{"formula": "CaHfO3", "sg": "R-3c", "xc": "vdW-DF-cx", "ΔE (vs. Imma phase) [meV/atom]": 7.72}